Computed values

CdTe (Pa3̄, No. 205)
functional: r2SCAN+rVV10
heat of formation: -0.46 eV per atom
experimental value: CdTe (F-43m): formation enthalpy = -103 kJ/mol, or -0.533 eV/atom (298 K)

Ca₂F₆Sr (P3̄m1, No. 164)
functional: HSEsol
heat of formation: -4.11 eV per atom

NiO₁₅Ti₉ (P1̄, No. 2)
functional: r²SCAN
heat of formation: -3.02 eV per atom

ordered W₁.₅Mo₁.₅Al (R32, No. 155)
functional: r²SCAN
heat of formation: -0.17 eV per atom

Cs2InBi3 (R3m)
functional: r2SCAN+rVV10
heat of formation: -0.38 eV per atom

ZrGe7O16 (I-4)
functional: HSE
heat of formation: -1.88 eV per atom

Ti4GeN3 (R-3m)
functional: r²SCAN
heat of formation: -1.59 eV per atom

LaCu16Be7AlGe7Se32 (P-42m)
functional: HSE
heat of formation: -0.54 eV per atom